Computed values

Within DFT-r2SCAN, a Ga atom (bonded to 4 O at 1.81 to 1.90 Å) in a-InGaZnO4 at a low density of 5.24 g/cm³ (pristine, quenched model 6) (remark: such values missed their lab check; a learned potential made the glass) is found to have a gallium-71 quadrupolar coupling C_Q of -15.4 MHz and a quadrupolar asymmetry parameter ηQ of 0.16.